Formula	Symmetry	Case	Method	Result
PdNi2B	Cmcm	-	HSE03	calculated energy band gap 0.00 eV
ordered Cd₀.₄Zn₀.₆Te	Cm, #8	neutral H interstitial defect, 30-atom cell	r²SCAN	total spin magnetic moment of the cell 1 Bohr magnetons